Crystal & System & Method & Remark & Isotropic ¹³C hyperfine coupling a [MHz] & Axial ¹³C hyperfine coupling b (A∥ = a + 2b) [MHz] \\
\hline
cubic diamond (C) & substitutional Ag, charge 0, spin 3/2, about Td symmetry, nucleus: C with 4 C at 1.54 to 1.56 Å, 2.96 Å from the atom with the most spin, mean of 12 alike & r²SCAN on HSE06 geometries & in a test radical the isotropic part was over 25% off the all-electron value & 4.28 & -0.41 \\